HSE06-D3(BJ)//r²SCAN+rVV10 gives the reaction BCl3(g) + H* → BCl2* + HCl(g) (exchange with a surface group; the two bonds swap partners) at a surface Si atom that is rebonded to a step on H-covered Si(001)-2×1 with rebonded SB steps (4.73 nm² cell) (remark: not checked against measurements) an adsorption energy before reaction (negative if bound) of -0.40 eV, a reaction energy (from the separated reactants to the separated products) of 0.54 eV, a reaction energy (from the separated reactants to the adsorbed products, before desorption) of 0.26 eV and a desorption energy of the gaseous product of 0.28 eV.

r2SCAN meta-GGA predicts that an O vacancy in amorphous InGaZnO4 (cooled at 3 K/ps) (168-atom sample no. 5, Fermi level at the conduction band minimum, against ½O2) (remark: a learned potential made the glass; not checked against measurements) has a lowest formation energy plus long-range migration barrier (charge +2) of 3.59 eV.

r²SCAN on r²SCAN+rVV10 geometries predicts that an N atom (in C2H6N; bonded to 2 C, and to 2 La of the surface) of the adsorbed product of the step Hf(NMe2)4 → Hf(NMe2)3* + NMe2* on bare hexagonal La2O3(0001) (coverage 0.83 per nm²) (remark: the product may have lower forms; a little less sure, as it converged slowly) has a Bader charge of N (with the core hole, counting its charge) of -1.21 e and an adsorbate's gain of Bader electrons with the core hole (which overstates the charge transfer) of 0.19.

ωB97X-D3(BJ) predicts that gaseous SnBrI⁺ (doublet, cation of: bromoiodotin) has a harmonic wavenumber (mode 1 of 3 in ascending order) of 120 cm-1, a harmonic wavenumber (mode 2 of 3 in ascending order) of 165 cm-1 and a harmonic wavenumber (mode 3 of 3 in ascending order) of 257 cm-1.

PBEsol (partly with r²SCAN force constants) + T-matrix and Boltzmann transport predicts that Ba_Ga in gallium arsenide GaAs (q = -1, Ba relaxed off-site, no electron–phonon scattering, defect density 1e20 cm⁻³) (remark: the same calculation in r2SCAN missed its lab check on dopants that give free carriers; the defect's scattering is probably a little low; from a small supercell, whose images affect the defect strongly; rough, as an atom is too loosely held to be harmonic) has a lattice thermal conductivity at 300 K (with only the defect's force-constant change) of 10.9 W/(m K).

harmonic transition-state theory on optB88-vdW//rev-vdW-DF2 gives the reaction Ir(acac)3* → Ir(acac)2* + acac* on Ir(111) precovered with 1.2 acac per nm² (1.61 nm² cell, acac: acetylacetonate) (remark: the same calculation in rev-vdW-DF2 missed its lab check on clean surfaces' barriers; the barrier may be far too high, as the path may not begin at the reactant's lowest pose; DFT didn't follow the whole path; may be too fast, as any rise to the separated fragments isn't counted) a log10 of the forward rate constant in s⁻¹ (200 °C) of 0.7, a log10 of the forward rate constant in s⁻¹ (300 °C) of 3.0 and a log10 of the forward rate constant in s⁻¹ (400 °C) of 4.6.

rev-vdW-DF2 predicts that an adlayer of NH on Si-terminated hexagonal MoSi2(10-11) (1.07 nm² cell) (remark: the surface itself rearranges) has a work function (13.1 per nm²) of 3.10 eV, a mean Bader charge per adsorbate (13.1 per nm²) of -1.44 e, a work function (15.9 per nm²) of 3.12 eV and a mean Bader charge per adsorbate (15.9 per nm²) of -1.45 e.

RPBE//rev-vdW-DF2 predicts that CH adlayer on the Pt(111) surface (simulation cell of 1.29 nm² in the surface plane) (remark: lies above a mixture of thinner and denser layers in rev-vdW-DF2) has a mean formation energy per adsorbate (13.2 per nm², against CH4(g) and H2(g)) of 2.04 eV.